Computed values

Q: What does r²SCAN+rVV10 give for the reaction O-HfCl3* + H → O-HfCl2* + HCl (ligand's removal by a hydrogen atom; following O-H* + HfCl4 → O-HfCl3* + HCl; the grafted Hf is bonded to one O and one OH of the surface) on OH-terminated α-cristobalite SiO2(101), 4.9 single SiOH/nm² (in-plane supercell area 1.63 nm²) (remark: not checked against measurements; a lower path may exist; no saddle was found)?
A: The activation barrier (from the adsorbed state) is 0.86 eV and the overall barrier (largest rise from any state to a later one, desorption included) is 0.86 eV.

Task: estimate the RPBE//rev-vdW-DF2 result for the reaction 4 MoOCl3(g) → Mo(s) + 3 MoCl4(g) + 2 O2(g) (remark: this method missed its lab check, putting depositions too far uphill).
Answer: electronic reaction energy 9.95 eV, reaction free energy with each gas at 1 bar (200 °C) 9.63 eV, reaction free energy with each gas at 1 bar (300 °C) 9.58 eV and reaction free energy with each gas at 1 bar (400 °C) 9.52 eV

Task: estimate the r²SCAN+rVV10 result for the reaction RuO3(OH)* + H2 → (RuO3(OH)·H2)* (with its H-H bond parted) on amorphous Al2O3 with 7.2 OH per nm², carrying the product of O-H* + RuO4 → O-RuO3(OH)* (in-plane cell area 1.11 nm²) (remark: one patch of a glass that a learned potential made; the slab has a lower form).
Answer: length of the new H-O bond in the product (shorter of two) 0.97 Å and length of the new H-O bond in the product (longer of two) 0.97 Å

Q: What does r2SCAN give for Al-substituted m-phase ZrO2 (P21/c) with an Al cation fraction of 6.25% and a compensating O-vacancy fraction of 1.56% (cell and ions relaxed to zero stress, single Zr30Al2O63 SQS cell)?
A: The mean static permittivity (at fixed strain) is 19.3, the lowest principal static permittivity (at fixed strain) is 16.3, the middle principal static permittivity (at fixed strain) is 19.8 and the highest principal static permittivity (at fixed strain) is 21.8.

Task: estimate the rev-vdW-DF2//r²SCAN+rVV10 result for tetrakis(dimethylamido)hafnium adsorbed on a full inhibitor layer of acetic acid (bound by AcOH → C2H3O2* + ½ H2; 7.6 per nm²) on clean ruthenium (0001) surface (in-plane cell area 1.57 nm²) (remark: not checked against measurements).
Answer: molecular adsorption energy (negative if bound) -0.49 eV

Task: estimate the HSE06 result for the Al–F complex (Al_{Ga}–F_{i}) in ZnGaInO4 (P2/m) (Ga and Zn ordered in rows, charge +2, spin 3/2, about C1 symmetry, nucleus: Al with 5 O at 1.82 to 1.96 Å and 1 F at 1.84 Å, part of the defect, 1.96 Å from the atom with the most spin).
Answer: quadrupole coupling eQVzz/h of ²⁷Al 7.81 MHz, field-gradient asymmetry η 0.54, net spin on the atom (in its Voronoi cell) -0.008 electrons, net s spin on the atom (in its PAW sphere) -0.003 electrons, net p spin on the atom (in its PAW sphere) -0.005 electrons and net d spin on the atom (in its PAW sphere) -0.001 electrons

Q: What does ωB97M-V//ωB97X-D3(BJ) give for the gas-phase dissociative ionization e⁻ + AlMe3 → AlMe2 + CH3⁺ + 2 e⁻ (remark: not checked against measurements)?
A: The thermochemical threshold energy at 0 K is 13.36 eV.

Q: What does one-shot HSE06 on r²SCAN+rVV10 orbitals and geometries give for an unsupported 6-cation-layer ZrO2 (001) slab cleaved from the monoclinic P21/c phase (H2O adsorbed on both faces, 3 per 27 Å² on each) (remark: not checked against measurements; some molecules are loosely bound and turn easily; sensitive to the arrangement of H; the k-mesh can miss a band edge)?
A: The ionisation energy (face with the higher vacuum level) is 7.91 eV, the ionisation energy (face with the lower vacuum level) is 6.95 eV, the electron affinity (face with the higher vacuum level) is 2.46 eV, the electron affinity (face with the lower vacuum level) is 1.50 eV and the theoretical band gap (counting any surface states) is 5.45 eV.

Q: What does B2GP-PLYP-D3(BJ)//ωB97X-D3(BJ) give for gaseous Co(C2H4)2 (name: bis(ethylene)cobalt) (remark: not checked against measurements; the double hybrid and the other functionals disagree)?
A: The vertical ionization energy is 5.23 eV and the adiabatic ionization energy is 5.06 eV.

Q: What does HSE06 give for a V_O in an m-HfO2(010) stack with W(110) electrodes on both sides and 5.6 excess O/nm² (interface 2, 1.9 Å from the electrode's outermost plane, site bonded to 2 Hf and 1 W, 9.4×10¹³ /cm²) (remark: one site in one model)?
A: The number of Bader electrons that the electrode gains from the defect is 0.85.

Q: What does r2SCAN give for C (Fd-3m) (uniaxial strain ⊥ (100), zero transverse strain) (remark: not checked against measurements; approximate; only a few wavevectors were tested)?
A: The true stress at the first instability (an elastic one) is 222.6 GPa and the engineering tensile strain at the first instability is 31.7 %.

Task: estimate the ωB97M(2)//PBE0-D3(BJ) result for the gas-phase reaction Si(CH3)3(OC(CF3)(CHC(CF3)(O))) → Si(CH3)3(OC(CF3)(CHCO)) + CF3 (remark: not checked against measurements).
Answer: reaction enthalpy at 298 K 349.4 kJ/mol

Q: What does r2SCAN give for the F interstitial (F_{i}) in TiSi2 (Fddd) (a < b < c) (remark: a host atom left its site as it relaxed)?
A: The relaxation volume (192-site supercell) is 14.9 Å³, the distance from the defect atom to the nearest Si atom is 1.73 Å and the Bader charge of the F defect atom is -0.95 e.

Task: estimate the scalar-relativistic PBE0 result for a neutral Cr atom interacting with a neutral Rb atom in vacuum (head-on impact, CM-frame energies, lowest electronic state obtained) (remark: not checked against measurements).
Answer: distance of closest approach (at 1000 eV) 0.570 Å and distance of closest approach (at 3000 eV) 0.3929 Å

Q: What does LDA give for Al-doped antipolar orthorhombic Pbca HfO2 with 6.25% Al on the cation sites and 1.56% charge-compensating O vacancies on the O sites (in-plane lattice fixed to the polar phase's (111) plane at -1% biaxial strain, most stable orientation of this phase, one Hf30Al2O63 special quasirandom structure) (remark: not checked against measurements)?
A: The theoretical band gap (counting any defect levels) is 3.65 eV.

Q: What does PBEsol on r²SCAN geometries give for Ir_Ru substitutional defect in amorphous Ru70Ta30 (averaged over sites) (remark: not checked against measurements; a learned potential made the glass; sites were chosen for an easy hop of the host's atom)?
A: The binding energy to a neighbouring Ru vacancy (positive if they attract) is 0.03 eV and the barrier to hop into a neighbouring Ru vacancy is 0.42 eV.

Q: What does transition-state theory on rev-vdW-DF2//r²SCAN+rVV10 give for the reaction [C5H7O2]* + Mo(NMe2)4 → NMe2* + [C5H7O2]Mo(NMe2)3* (Mo(NMe2)4 = tetrakis(dimethylamido)molybdenum) at a full inhibitor layer of acetylacetone (enol) (bound by Hacac → C5H7O2* + ½ H2; 3.4 per nm²) on clean (100) surface of TiN (at a gas pressure of 10 Pa, in a 1.78 nm² simulation cell) (remark: not checked against measurements; a structure isn't fully relaxed; from a constrained structure, not a true saddle; its electronic state is in doubt; the final products' energy is unknown; with estimated vibrations)?
A: The log10 of the net rate per site in s⁻¹, ignoring competing reactions (150 °C) is -54.7, the log10 of the net rate per site in s⁻¹, ignoring competing reactions (250 °C) is -45.5 and the log10 of the net rate per site in s⁻¹, ignoring competing reactions (350 °C) is -39.3.

Q: What does r²SCAN+rVV10 on r²SCAN geometries give for an interstitial Cu atom in a-SiC:H with 42% H (q = 0, ensemble mean over amorphous models, lowest-energy site in each) (remark: not checked against measurements; the glass is a bond-switching model)?
A: The solution energy (against bulk Cu) is 1.74 eV and the solution energy (against a free Cu atom) is -2.39 eV.

Task: estimate the rev-vdW-DF2 result for the surface reaction Al(N(CH3)2)(Cp)(ads) → Al(Cp)(ads) + N(CH3)2(ads) on Al3Sc(111) with Al/Sc termination (remark: this method missed its lab check).
Answer: activation barrier from the adsorbed reactant 0.75 eV

Q: What does ωB97M-V/SMD//B3LYP-D4 give for Si-Si dimer bond cleavage by aqueous HF2⁻ at SiF-Si in the H-terminated nine-atom Si(100) cage cluster model of silicon (associative attack at 1 molar etchant, with 3 more water molecules included explicitly) (remark: this method missed its lab check)?
A: The Gibbs energy of the product complex relative to the separated reactants (25 °C) is -111.7 kJ/mol.

Q: What does B2GP-PLYP-D3(BJ)//ωB97X-D3(BJ) give for gaseous CoI(CO)⁺ (quartet, cation of: carbonyliodocobalt) (remark: the doublet is spin-contaminated, so the true gap may differ much; a ground state's spin is unsure)?
A: The electronic energy of the doublet relative to the quartet is -0.09 eV.

Task: estimate the DLPNO-CCSD(T)/CBS//B3LYP-D4 plus ωB97M-V/SMD solvation result for Ga-P bond breaking by HCl(aq) in GaP modeled as a Ga(OH)2(H2O)-PH2 cluster (1 M pre-complexed etchant, +3 explicit H2O, new metal-ligand bond forms first) (remark: this method missed its lab check; in ωB97M-V/SMD it lies below a neighboring minimum, so is no barrier from that side; includes the metal's uptake of water; the metal may hold too few waters).
Answer: Gibbs energy of the third transition state relative to the separated reactants (Ga-P breaks, 25 °C) -33.3 kJ/mol

Q: What does vdW-DF-cx give for the C54 TiSi2(001) / one sheet of h-BN / C54 TiSi2(001) junction (listed from the bottom up, matched at 1:4:1 surface cells, strained by up to 2.8%, each crystal's close-packed rows turned from the last one's by 29° then 29°, with a the shortest axis and c the longest, taking the sheet's zigzag rows) (remark: the same calculation in r2SCAN missed its lab check; an idealized interface)?
A: The work of adhesion (between the h-BN and the upper TiSi2) is 0.70 J/m².

Task: estimate the r²SCAN+rVV10 result for a shorted capacitor of polar (Pca21) Hf0.5Zr0.5O2 (001) between Mo(110) electrodes (8 cation planes thick, ordered alloy, bcc Mo strained to fit the film, abrupt single-domain model, polarization counted from cubic fluorite, with 1/2 O removed and 1/2 N added for each outermost cation at its top interface, polarized toward the top interface, at the interface that the polarization points toward) (remark: not checked against measurements).
Answer: greatest height of the film's O beyond its outermost cations 0.72 Å